{"formula": "Pb₄SSe₂Te", "sg": "Cmme, No. 67", "xc": "HSE06", "remark": "doubtful", "imaginary part of the refractive index at 589 nm": 1.344}
{"formula": "Hf₂TaRu", "sg": "P4/mmm, No. 123", "xc": "TM", "atomic volume [Å³ per atom]": 18.2}
{"formula": "La₃FeAl₂O₉", "sg": "Cmmm, No. 65", "case": "-0.8% [010] uniaxial strain", "xc": "PBEsol", "remark": "doubtful", "strain energy per atom [meV/atom]": 0.668, "uniaxial stress (tension positive) [GPa]": -2.571}
{"formula": "In6Al3GaP10", "sg": "Pm", "case": "-3% biaxial strain in the (100) plane", "xc": "r2SCAN", "electron effective mass m* [m₀]": 0.39}
{"formula": "TaRuFeIn", "sg": "F4̄3m, No. 216", "xc": "PBEsol+DMFT", "largest local d moment surviving at long times in the paramagnet [μ_B]": 0.156, "largest instantaneous d-electron local moment [μ_B]": 1.743, "quasiparticle mass enhancement factor m*/mb": 1.456}
{"formula": "SnMoO₄", "sg": "I4₁md, No. 109", "xc": "PBEsol", "magnetic moment per atom [Bohr magnetons per atom]": 0.32}
{"formula": "MnRuI₆", "sg": "C2/m, No. 12", "xc": "r2SCAN+rVV10", "density ρ [g/cc]": 5.584, "mean distance to the closest neighbouring atom [Å]": 2.701, "a [Å]": 6.978, "b [Å]": 12.04, "c-axis length [Å]": 6.956, "interaxial angle β in the conventional cell [degrees]": 111.0}
{"formula": "MoNbCN", "sg": "C2/m", "xc": "MACE-MPA-0 (machine-learned potential)", "E_f [eV atom⁻¹]": -0.51}
{"formula": "HfSiO4", "sg": "I41/amd", "case": "+0.5% biaxial strain in the (001) plane", "xc": "HSE06", "calculated energy gap [eV]": 7.20, "observed": "unstrained HfSiO4 (amorphous): band gap 6.0 eV"}
{"formula": "MnNbO₃", "sg": "R3̄, No. 148", "xc": "PBEsol", "E_f [eV atom⁻¹]": -2.11}
{"formula": "VAg5", "sg": "P2/m", "xc": "SOGGA", "remark": "doubtful: it includes the strain energy of another functional's geometry", "E_f [eV atom⁻¹]": 0.24}
{"formula": "BaCrSe₃", "sg": "Pm3̄m, No. 221", "xc": "r2SCAN-L", "remark": "not the ground state", "calculated energy gap [eV]": 0.00}